DFT results

r²SCAN+rVV10 predicts that SF$_4$/α-cristobalite SiO$_2$(101), single-silanol density 4.9 nm⁻² (adsorbed as the whole molecule, 0.61 per square nanometre) has a min. d(H···F), H-bond with surface O-H as the donor of 1.80 Å and a largest change in S–F bond distance upon adsorption of 0.135 Å.